Computed values

r2SCAN+rVV10 predicts that GaPt11IrMn3 (space group P4mm, No. 99) has a N(E) within ~0.4 eV of E_F of 0.651 states/eV per atom, a spin polarization ratio near the Fermi energy of 18.12 % and a largest atomic spin magnetic moment of 4.120 μB.
rev-vdW-DF2 gives a Co dopant on a Ru site (Co_Ru) in Ga3Ru2Mg3 (space group P-62m, No. 189) (sublattice concentration 1/6) a N(E) within ~0.4 eV of E_F of 0.510 states/eV per atom.
MVS predicts that Ta3MgB8 (space group P6/mmm, No. 191) has a N(E) within ~0.4 eV of E_F of 0.223 states/eV per atom.
r2SCAN+SOC predicts that a Cl dopant on a Se site (Cl_Se) (site 6 of 7) in Pt2Ti2SSe7 (space group P3m1, No. 156) (sublattice concentration 1/21) has a N(E) within ~0.4 eV of E_F of 0.354 states/eV per atom.
r2SCAN+rVV10 gives In3CuRh2La3 (space group P31m, No. 157) a N(E) within ~0.4 eV of E_F of 0.632 states/eV per atom.
HSE06 predicts that a neutral vacancy on the Ir sublattice (V_Ir) in RhIrBaP2 (space group I-4m2, No. 119) (25 atoms per supercell) has a N(E) within ~0.4 eV of E_F of 0.417 states/eV per atom.
OFR2 gives Cu3SbSe4 (space group I-42m, No. 121) a N(E) within ~0.4 eV of E_F of 0.388 states/eV per atom.
r²SCAN predicts that a Pt dopant on a Ni site (Pt_Ni) (next to 2 Co, 8 Fe and 2 Ni) in Ni3CoFe4 (space group I4/mmm, No. 139) (sublattice concentration 1/12) has a N(E) within ~0.4 eV of E_F of 0.743 states/eV per atom, a spin polarization ratio near the Fermi energy of -63.64 %, a total magnetic moment per cell of 60.85 μB and a largest atomic spin magnetic moment of 3.039 μB.
HSE06 predicts that a neutral Ge-on-Sn antisite (next to 1 Ge and 3 Sn) in Sn3GeSi2 (space group Cm) (36-atom cell) has a N(E) within ~0.4 eV of E_F of 0.026 states/eV per atom.
HSE06 gives a W dopant on a Nb site (W_Nb) (14-fold site) in VNb8 (space group I4/mmm, No. 139) (dopant: W, 4.17%) a N(E) within ~0.4 eV of E_F of 1.123 states/eV per atom.
rVV10+U predicts that a neutral Pd-on-Sc antisite in Sc2PdCu (space group Fm-3m) (32-atom cell) has a N(E) within ~0.4 eV of E_F of 0.773 states/eV per atom.
r²SCAN predicts that neutral interstitial Hf (Hf_i) in HfTe (space group P-6m2, No. 187) (36 atoms per supercell) has a N(E) within ~0.4 eV of E_F of 0.313 states/eV per atom.